r2SCAN predicts that an In atom (bonded to 4 O and 1 H; to 5 O without the defect; 1.97 Å from the defect) at an O vacancy holding two H (charge +2; as one H on metal and a hydroxyl; the missing O was bonded to 2 In and 1 Zn; nearest metals In at 2.0 Å, In at 2.3 Å, Zn at 2.7 Å, Ga at 3.4 Å and Ga at 3.6 Å) in amorphous InGaZnO4 (remark: such values missed their lab check, which had only other elements; a learned potential made the glass; the structure isn't a minimum in HSE06) has a quadrupole coupling C_Q of ¹¹⁵In of -223 MHz and a field-gradient asymmetry η of 0.16.
r2SCAN gives Cl at the fcc Cu Σ17(410)[001] symmetric tilt grain boundary (areal solute density 1/0.79 nm⁻²) (remark: not checked against measurements) a free-surface segregation energy from a substitutional site in bulk Cu (negative if bound) (solute left where the cleavage finds it) of -4.13 eV.
DD-r²SCAN + one-dimensional multiphonon theory with HSE06 coupling gives interstitial C in monoclinic HfO2 (P21/c) (net spin 0 μB at charge +2 and 1 μB at charge +1) (remark: from an extrapolated curve; other routes probably dominate; depends on where the coupling is taken; such values missed their lab check badly, and real capture can be far faster) a direct multiphonon capture cross-section at 300 K (electron capture at charge +2) of 4e-18 cm².
r²SCAN+rVV10 gives the 180° domain wall on (100) in polar orthorhombic (Pca21) ZrO2 (with the tetragonal pattern reversed and the polar layers in register) (remark: not checked against measurements) a calculated band gap (of a single domain, on the supercell's k-mesh) of 4.40 eV, a calculated band gap (with the walls, on the supercell's k-mesh) of 4.16 eV, a valence band edge relative to a single domain's of 0.15 eV and a conduction band edge relative to a single domain's of -0.08 eV.